Simulation summary

RPBE//r²SCAN+rVV10 predicts that the etch step (*Ge)(*GeH)GeI2 + I(g) → (*Ge)GeI3 + *GeH• (I• breaking the Ge-Ge chain bond; once the site has reacted with 1 HI) on Ge(110), with one H on each top Ge atom (1.36 nm² cell) (remark: not checked against measurements; other bonds change too; without the halogen atom's spin-orbit coupling) has a reaction energy referenced to the separated reactants of -2.08 eV.

optB88-vdW//rev-vdW-DF2 gives the reaction COOH* → CO2* + H* on Hf/N-terminated HfN(100) (remark: not checked against measurements) a reaction energy with each species adsorbed separately of -0.69 eV.

RPBE//rev-vdW-DF2 gives AlClF(ads) → AlCl(ads) + F(ads) on Al-terminated NiAl(100) (remark: this method puts whole depositions too far uphill) a reaction energy with each species adsorbed separately of -0.56 eV.

optB88-vdW//rev-vdW-DF2 predicts that acac_ad + NH3_ad → Hacac_ad + NH2_ad on the (100) surface of Rh (Hacac: acetylacetone (enol), acac: acetylacetonate) (remark: not checked against measurements) has a reaction energy with each species adsorbed separately of -0.16 eV.

optB88-vdW//rev-vdW-DF2 predicts that SiH4* dissociation to SiH3* and H* on C54-phase TiSi2(131) with mixed Si/Ti termination (indexed with a < b < c) (remark: not checked against measurements) has a reaction energy with each species adsorbed separately of -0.52 eV.

rev-vdW-DF2 predicts that dissociation of adsorbed SiH3Cl into SiH2Cl* and H* on Si-terminated CoSi2(111) bearing 3.6 CO per nm² (cell cross-section 1.12 nm^2) (remark: not checked against measurements) has a reaction energy with each species adsorbed separately of -0.43 eV.

optB88-vdW//rev-vdW-DF2 gives the reaction HI* → H* + I* on Ru(0001) precovered with 1.9 chd per nm² (1.59 nm² cell, chd: 1,3-cyclohexadiene) (remark: not checked against measurements) a reaction energy with each species adsorbed separately of -2.34 eV.

rev-vdW-DF2 gives the surface reaction HCOOH* → CHOH* + O* on the (211) face of iridium at an initial methylcyclopentadienyl (MeCp) coverage of 1.6 nm⁻² (cell cross-section 1.82 nm^2) (remark: not checked against measurements) a reaction energy with each species adsorbed separately of -0.67 eV.

r²SCAN+rVV10 gives the reaction Ge-S + H2S → Ge-SH + H-S of one molecule with one Ge-S bond in amorphous-phase GeS2 (mean value for 3 representative bonds) (remark: this method missed its lab check on reaction energies; a learned potential made the glass) an energy of reaction from the separated gas molecule and glass, negative when energetically favored of 0.33 eV.

RPBE//rev-vdW-DF2 predicts that CH3CH* → CH2CH* + H* on Al/Ru-terminated RuAl(110) (remark: not checked against measurements) has a reaction energy with each species adsorbed separately of -0.31 eV.

optB88-vdW//rev-vdW-DF2 predicts that SiCl3CH3* dissociation into CH3* + SiCl3* on ScSi(010) with a mixed Sc/Si termination (c < a < b) (remark: not checked against measurements) has a reaction energy with each species adsorbed separately of -1.45 eV.

r²SCAN+rVV10//rev-vdW-DF2 predicts that the reaction cyclo[CH2CH2CH2CHCH]* → cyclo[CH2CH2CHCHCH]* + H* on Al-terminated Ni2Al3(10-11) (remark: not checked against measurements) has a reaction energy with each species adsorbed separately of -0.01 eV.